{"compound": "α-quartz silicon dioxide", "system": "-1.2% biaxial strain in the (0001) plane", "method": "DFT (PBEsol)", "lowest optical phonon at the zone centre (negative if imaginary) [cm⁻¹]": 124.9, "mean electronic relative permittivity": 2.513, "long-wavelength refractive index (mean over directions)": 1.585, "birefringence (extraordinary less ordinary index)": 0.015, "expt.": "unstrained SiO2 (quartz, P3121): refractive index = 1.553 (at 589.3 nm, 293 K), size of the birefringence = 0.009 (amethyst quartz); unstrained SiO2 (α-quartz, P3121): electronic permittivity = 2.4"}
{"compound": "Cd", "space_group": "P6/mmm", "method": "PET-OMAD-S (machine-learned potential)", "lowest optical phonon at the zone centre (negative if imaginary) [cm⁻¹]": -40.17}
{"compound": "orthorhombic InAlPAs", "space_group": "Pmm2, #25", "system": "+1% uniaxial strain along [001]", "method": "DFT (PBEsol)", "lowest optical phonon at the zone centre (negative if imaginary) [cm⁻¹]": 76.40}
{"compound": "AlBNAs", "space_group": "R3m", "system": "-0.75% biaxial strain in the (10-10) plane", "method": "DFT (PBEsol)", "lowest optical phonon at the zone centre (negative if imaginary) [cm⁻¹]": 148.0}
{"compound": "rhombohedral Mg2Au3Zn", "space_group": "R-3m, #166", "method": "DFT (PBE)", "lowest optical phonon at the zone centre (negative if imaginary) [cm⁻¹]": -53.18}
{"compound": "orthorhombic HfZr2Ti2N5", "space_group": "Immm, #71", "method": "PET-OMat-S (machine-learned potential)", "lowest optical phonon at the zone centre (negative if imaginary) [cm⁻¹]": 118.9}
{"compound": "gamma-molybdenum monocarbide", "space_group": "P-6m2, #187", "method": "r2SCAN meta-GGA", "lowest optical phonon at the zone centre (negative if imaginary) [cm⁻¹]": 514.6}
{"compound": "In2PSb", "space_group": "C222", "method": "DFT (PBEsol)", "lowest optical phonon at the zone centre (negative if imaginary) [cm⁻¹]": 21.53}
{"compound": "cubic GdY3Ni4Sb4", "space_group": "P-43m, #215", "method": "MACE-MPA-0 (machine-learned potential)", "lowest optical phonon at the zone centre (negative if imaginary) [cm⁻¹]": 83.68}
{"compound": "tetragonal ordered Hf0.5Zr0.5S2", "space_group": "P-4m2, #115", "method": "DFT (PBE)", "lowest optical phonon at the zone centre (negative if imaginary) [cm⁻¹]": -69.67}
{"compound": "trigonal SnSi2C3", "space_group": "P3m1, #156", "system": "-3% biaxial strain in the (0001) plane, other dimensions held", "method": "PET-OMAD-S (machine-learned potential)", "lowest optical phonon at the zone centre (negative if imaginary) [cm⁻¹]": 111.1}
{"compound": "WZ indium(III) arsenide", "system": "+3% biaxial strain in the (0001) plane, other dimensions held", "method": "DFT-LDA", "lowest optical phonon at the zone centre (negative if imaginary) [cm⁻¹]": 41.78}
{"compound": "SnSi3", "space_group": "R3m", "system": "+1.5% uniaxial strain along [11-20], other dimensions held", "method": "PET-OMAD-S (machine-learned potential)", "lowest optical phonon at the zone centre (negative if imaginary) [cm⁻¹]": 65.82}
{"compound": "trigonal ZnAl2", "space_group": "P-3m1, #164", "method": "DFT (PBE)", "remark": "doubtful: the k-mesh, or the interpolation on it, may be too coarse", "lowest optical phonon at the zone centre (negative if imaginary) [cm⁻¹]": 87.02}
{"compound": "tetragonal sodium tantalum oxide", "method": "MACE-MPA-0+D3(BJ) (machine-learned potential)", "lowest optical phonon at the zone centre (negative if imaginary) [cm⁻¹]": 53.67}
{"compound": "cubic hafnium dihydride", "method": "DFT (PBEsol)", "lowest optical phonon at the zone centre (negative if imaginary) [cm⁻¹]": 1115}
{"compound": "Cs2TiCl6", "space_group": "Fm-3m", "system": "at 3 GPa", "method": "DFT (PBE)", "lowest optical phonon at the zone centre (negative if imaginary) [cm⁻¹]": 62.79}
{"compound": "trigonal BaSr2Zr3O9", "space_group": "P-3m1, #164", "system": "on the lattice of BaSr2Ti3O9", "method": "MACE-MPA-0+D3(BJ) (machine-learned potential)", "lowest optical phonon at the zone centre (negative if imaginary) [cm⁻¹]": -243.6}
{"compound": "tetragonal AgAuO", "space_group": "P4/mmm, #123", "method": "SevenNet-0 (machine-learned potential)", "lowest optical phonon at the zone centre (negative if imaginary) [cm⁻¹]": 42.83}
{"compound": "tetragonal thorium diantimonide", "space_group": "P4/nmm, #129", "method": "PET-OMat-S (machine-learned potential)", "lowest optical phonon at the zone centre (negative if imaginary) [cm⁻¹]": 45.85}
{"compound": "SnZnTeSe", "space_group": "R3m", "method": "SevenNet-0 (machine-learned potential)", "lowest optical phonon at the zone centre (negative if imaginary) [cm⁻¹]": 25.49}
{"compound": "tetragonal erbium tantalate", "space_group": "I-4m2, #119", "method": "MACE-MPA-0 (machine-learned potential)", "lowest optical phonon at the zone centre (negative if imaginary) [cm⁻¹]": 37.20}
{"compound": "trigonal Na2CuClBr2", "space_group": "P3m1, #156", "method": "PET-OMat-S (machine-learned potential)", "lowest optical phonon at the zone centre (negative if imaginary) [cm⁻¹]": -48.38}
{"compound": "orthorhombic BaBr2", "space_group": "Pnma", "method": "DFT (PBEsol)", "lowest optical phonon at the zone centre (negative if imaginary) [cm⁻¹]": 28.14, "mean electronic relative permittivity": 3.856, "long-wavelength refractive index (mean over directions)": 1.964, "expt.": "refractive index = 1.75 (at 589 nm, 298 K)"}
{"compound": "cesium silver indium chloride double perovskite", "system": "at 1 GPa", "method": "DFT (PBE)", "lowest optical phonon at the zone centre (negative if imaginary) [cm⁻¹]": 32.49, "birefringence (extraordinary less ordinary index)": 0.000}
{"compound": "CdZn3SSe3", "space_group": "R3m", "method": "Stillinger-Weber (force field)", "lowest optical phonon at the zone centre (negative if imaginary) [cm⁻¹]": 113.7}
{"compound": "Cd2SSe", "space_group": "P-4m2", "method": "PET-OMAD-S (machine-learned potential)", "lowest optical phonon at the zone centre (negative if imaginary) [cm⁻¹]": 43.91}
{"compound": "marcasite-type ruthenium diarsenide", "system": "+0.8% biaxial strain in the (001) plane", "method": "DFT (PBEsol)", "lowest optical phonon at the zone centre (negative if imaginary) [cm⁻¹]": 127.6}
{"compound": "tetragonal Cs2Rb2Cl3Br", "space_group": "P4mm, #99", "system": "+1.6% biaxial strain in the (100) plane, other dimensions held", "method": "DFT (PBE)", "lowest optical phonon at the zone centre (negative if imaginary) [cm⁻¹]": 21.37, "mean electronic relative permittivity": 2.673}
{"compound": "antiperovskite Sc3InN", "space_group": "Pm-3m, #221", "system": "-3% biaxial strain in the (001) plane", "method": "DFT (PBEsol)", "lowest optical phonon at the zone centre (negative if imaginary) [cm⁻¹]": 159.2}
{"compound": "trigonal ordered Hf0.5Ti0.5S2", "space_group": "P-3m1, #164", "system": "+2.4% uniaxial strain along [0001], other dimensions held", "method": "optB88-vdW", "lowest optical phonon at the zone centre (negative if imaginary) [cm⁻¹]": -75.44}
{"compound": "CrNbS4", "space_group": "P-6m2", "method": "DFT-LDA", "remark": "doubtful", "lowest optical phonon at the zone centre (negative if imaginary) [cm⁻¹]": 35.64}